AlB2-type niobium diboride by PBEsol => D(E) averaged from about 0.2 eV below to about 0.2 eV above EF 0.341 states/eV per atom, mean magnitude of the group velocity on the Fermi surface 8.244 10⁵ m/s
TiNi6Zn (space group P-6m2) by rev-vdW-DF2 => D(E) averaged from about 0.2 eV below to about 0.2 eV above EF 1.063 states/eV per atom, spin polarisation near the Fermi level -19.71 %, largest local magnetic moment (spin contribution) 0.092 Bohr magnetons
BiCrPt6 (space group P4/mmm) by rSCAN => D(E) averaged from about 0.2 eV below to about 0.2 eV above EF 0.994 states/eV per atom, spin polarisation near the Fermi level 49.76 %, largest local magnetic moment (spin contribution) 3.078 Bohr magnetons
Ni2O6RuTa (space group R3) by AM05 => D(E) averaged from about 0.2 eV below to about 0.2 eV above EF 0.635 states/eV per atom, spin polarisation near the Fermi level -72.25 %, largest local magnetic moment (spin contribution) 1.337 Bohr magnetons
F6PbW (space group R-3) by r2SCAN => D(E) averaged from about 0.2 eV below to about 0.2 eV above EF 1.827 states/eV per atom
A15 Mo3Pt (space group Pm-3n), +2% biaxial strain in the (001) plane, other dimensions held by PBEsol => D(E) averaged from about 0.2 eV below to about 0.2 eV above EF 1.092 states/eV per atom, E_strain 23.87 meV atom⁻¹, half-trace of the in-plane stress tensor (compression negative) 12.19 GPa
FeMn (space group Pm-3m) by BEEF-vdW => D(E) averaged from about 0.2 eV below to about 0.2 eV above EF 1.193 states/eV per atom, mean magnitude of the group velocity on the Fermi surface 3.059 10⁵ m/s, spin polarisation near the Fermi level 48.80 %, largest local magnetic moment (spin contribution) 1.700 Bohr magnetons
Fe6Si (space group R-3m), spin-polarized, FM by r2SCAN => D(E) averaged from about 0.2 eV below to about 0.2 eV above EF 0.612 states/eV per atom, spin polarisation near the Fermi level -40.72 %, largest local magnetic moment (spin contribution) 2.625 Bohr magnetons
PPbZr2 (space group P6_3/mmc) by vdW-DF3-opt2 (remark: doubtful: the average over energy may be far from the value at the Fermi level itself, and can even change the other way) => D(E) averaged from about 0.2 eV below to about 0.2 eV above EF 0.747 states/eV per atom
Ge3Ir2Ni2Si (space group Pm), +1.5% equibiaxial strain in (010) by PBEsol => D(E) averaged from about 0.2 eV below to about 0.2 eV above EF 0.331 states/eV per atom, E_strain 4.601 meV atom⁻¹, half-trace of the in-plane stress tensor (compression negative) 3.220 GPa
GaNi2PtSc4 (space group R-3m) by TM => D(E) averaged from about 0.2 eV below to about 0.2 eV above EF 0.637 states/eV per atom
Fe5MnPd2 (space group Pmmm), -2% equibiaxial strain in (001) by r2SCAN => D(E) averaged from about 0.2 eV below to about 0.2 eV above EF 0.691 states/eV per atom, spin polarisation near the Fermi level -61.90 %, largest local magnetic moment (spin contribution) 3.843 Bohr magnetons, E_strain 3.383 meV atom⁻¹, half-trace of the in-plane stress tensor (compression negative) -1.459 GPa